Simulation summary

We ran PBEsol on Sr2ZrTiO6(100) (I4/m) (5.6 Å thick film) and found that its electron affinity is 1.78 eV.
We ran LDA on PdPt(100) (P4/nmm) (8.2 Å thick film) and found that its surface energy is 2.38 J/m2.
When a 2D sheet of Ga2TeSe (P3m1) (3 ML) is calculated with PBE+D3(BJ) (remark: doubtful), the ionization energy is 5.18 eV.
We ran PBE on a chlorine atom occupying an oxygen lattice site (Cl_O) (site 3 of 3) in tantalum pentoxide (Ta2O5) (Pmmn) (Cl doping level: 5%) (remark: doubtful) and found that its net spin moment of the cell is 0.000 μB and its largest spin moment on one atom is 0.000 μB.
We ran PBE on the (11-20) surface of CaCN2 (R-3m) (7.4 Å film) and found that its calculated smallest direct gap is 3.178 eV.
We ran r2SCAN+D4 on a neutral vacant lithium site (Va_Li) in alpha-lithium aluminate (biaxially strained by -0.75% in the (0001) plane ({111} in cubic notation), cell of 28 atoms) and found that its calculated widest gap near the Fermi level is 7.717 eV and its calculated gap between filled and empty levels is 0.000 eV.
When TiBiFe2O6 (R3) is calculated with PBEsol (remark: not the ground state), the density is 6.691 g/cm³, the mean distance to the nearest neighbour is 1.987 Å, the lattice constant a is 5.304 Å, the lattice constant c is 14.20 Å and the mean distance from Fe to its 6 nearest neighbours is 2.095 Å.
When HfSnGe2O8 (I-4m2) is calculated with PBEsol, the mean electronic relative permittivity is 4.418, the long-wavelength refractive index (mean over directions) is 2.102 and the birefringence (extraordinary less ordinary index) is 0.117.